Simulation summary

Crystal & Case & Theory & Remark & Energy released on binding 2 free H atoms at constant charge 0 [eV] & Energy released on binding 2 free H atoms at constant charge -1 [eV] & Binding energy of 2 H atoms with respect to free atoms, positive for bound, Fermi level at the GaN conduction-band edge [eV] \\
\hline
a Ga vacancy with added 2 H near the interface of Al2O3 on GaN(0001) & 3.4 Å into the GaN from interface 1, the Ga face, (0001), of GaN against Al2O3 & HISS & one site in one model; not checked against measurements & 9.84 & 10.33 & 6.56 \\